DFT results

1. Cs3CdGaO4 [No. 19]: r2SCAN mean atomic volume 22.4 Å^3/atom
2. Fe4Al3Ge [No. 123]: r2SCAN mean atomic volume 12.3 Å^3/atom
3. BaGa2SiS6 [No. 1]: HSE06 mean atomic volume 23.4 Å^3/atom
4. CdZnSi2As2P2 [No. 1]: r2SCAN mean atomic volume 21.3 Å^3/atom
5. Hf3RuOs2 [No. 164]: r2SCAN mean atomic volume 16.9 Å^3/atom
6. Re4Os2Ir [No. 63]: r²SCANh mean atomic volume 14.2 Å^3/atom
7. Mg5Ge2N6 [No. 51]: HSE06 mean atomic volume 11.8 Å^3/atom
8. TaMoAs2 [P-6m2]: r2SCAN mean atomic volume 16.7 Å^3/atom
9. Ir3In3Ge4 [No. 229]: r2SCAN mean atomic volume 18.4 Å^3/atom
10. YTa3O9 [No. 11]: r2SCAN mean atomic volume 12.4 Å^3/atom
11. Ag2BeSiO4 [No. 82]: PBEsol mean atomic volume 11.0 Å^3/atom
12. MgAl2SiP4 [Pmc21]: r²SCAN+rVV10 mean atomic volume 20.6 Å^3/atom